Formula  Case  Functional  Remark  Result
pair of neutral Ne and Rb atoms in vacuum  lowest-lying state found, measured from the free-atom dissociation limit  scalar-relativistic CCSD(T)  not checked against measurements  E_int at R = 1.8 Å 3.875 eV; E_int at R = 2 Å 1.804 eV; E_int at R = 2.2 Å 0.846 eV; E_int at R = 2.4 Å 0.412 eV; E_int at R = 2.6 Å 0.218 eV; E_int at R = 2.8 Å 0.129 eV
Al substituting for Si at the Σ5 (310)[001] symmetric tilt grain boundary in fluorite CoSi2  areal solute density 1.12 atoms/nm²  r²SCAN + Landauer transport  this method missed its lab check on pure metals' clean boundaries; a lower structure may exist; may not be converged  ΔγGB (specific resistance change from the clean GB) 0 fΩ m²; resistance-area product 2.35 fΩ m²; mean electron reflection probability 65.1 %; Landauer conductance divided by cross-sectional area 0.2774 ×10¹⁵ S/m²